Computed values

Tersoff (force field) predicts that Si7C in P-43m (-1.6% biaxial strain in the (111) plane) has an E_strain of 6.858 meV atom⁻¹ and an avg. in-plane stress (+ = tension) of -4.102 GPa.